Simulation summary

IrTiSr (P4/nmm), (100)-oriented surface, 4.3 Å slab | r²SCAN | work function φ 2.59 eV
Sn₆MgBa₂ (P3̄m1), (101̄0)-oriented surface, 12.0 Å slab | r²SCAN | work function φ 2.86 eV
SnCu₃ (Pm3̄m), (111)-oriented surface, 8.8 Å slab | HSE06 | work function φ 4.59 eV
Al₄CuPdCa₂ (Amm2), (010)-oriented surface, 10.4 Å slab | r²SCAN | work function φ 3.78 eV
RuTa₂ (P4/mmm), (101)-oriented surface, 12.1 Å slab | HISS+SOC | work function φ 4.17 eV
In₂IrSr (Cmcm), (001)-oriented surface, 12.1 Å slab | HSE06 | work function φ 3.67 eV
Al₂PdTi₃ (Cmmm), (100)-oriented surface, 5.7 Å slab | PBEsol | work function φ 3.99 eV
Al₃Zr₂ (P4/m), (110)-oriented surface, 4.7 Å slab | r2SCAN+D3(BJ) | work function φ 3.60 eV
FeRuLaSi₂ (I4̄m2), (100)-oriented surface, 8.2 Å slab | PBEsol | work function φ 4.07 eV
InCuY₄ (P2₁/m), (110)-oriented surface, 8.3 Å slab | r²SCAN (remark: doubtful: the cells may differ in a second way, such as a distortion that only some of them made, so their differences needn't come from the stated change) | work function φ 3.26 eV
Ir₃Si, slab model of the (101) surface, ~11 Å thick | PBEsol | work function φ 5.16 eV
RhMnZr₂, slab model of the (110) surface, around 11 angstroms thick, outermost manganese swapped out for titanium | HSE06 (remark: doubtful) | work function φ 4.35 eV
ZnTi₂N, slab model of the (101̄0) surface, around 13 angstroms thick, outermost titanium swapped out for zirconium | r²SCAN | work function φ 3.80 eV
Co₂Ge₃O₈ (C2/m), (100)-oriented surface, 4.8 Å slab | PBEsol | work function φ 5.27 eV
PtAg3, (010) film, about 8 Å thick ({110} on the underlying cubic axes) | LDA | work function φ 4.77 eV
SnPt₅ (C2/m), (100)-oriented surface, 12.5 Å slab | HISS | work function φ 5.02 eV
Cu₅Pt₇ (C2/m), (010)-oriented surface, 12.1 Å slab | HSEsol | work function φ 5.03 eV
RuNiLaGe₂ (I4̄m2), (100)-oriented surface, 6.1 Å slab | r²SCAN | work function φ 3.68 eV
AgPt (P3̄m1), (0001)-oriented surface, 9.5 Å slab | r²SCAN | work function φ 4.70 eV
Sc₄BBi₂ (I4/mmm), (001)-oriented surface, 15.0 Å slab | r²SCAN | work function φ 2.95 eV
Cr₂Hf₃N₅ (I4/mmm), (110)-oriented surface, 8.8 Å slab | r²SCAN | work function φ 2.55 eV
IrN₂ (P2₁/c), (010)-oriented surface, 7.3 Å slab | TPSS | work function φ 4.86 eV
Nb₃N₂ (R3̄c), (101̄1)-oriented surface, 4.3 Å slab | HISS | work function φ 3.13 eV
Ir₃Ta (R3̄m), (0001)-oriented surface, 11.1 Å slab | rev-vdW-DF2 | work function φ 5.59 eV